DFT results

Crystal  Space group  System  Method  Result
tetragonal SnSi4C5  I-4m2  [100], [001] shear strain component = +1.8%  DFT (PBE)  strain-induced change in total energy 2.200 meV atom⁻¹; shearing stress 3.394 GPa
cubic Sc3BSn  Pm-3m  uniaxially strained by +1% along [111]  DFT (PBEsol)  strain-induced change in total energy 0.846 meV atom⁻¹; uniaxial stress (tension positive) 1.486 GPa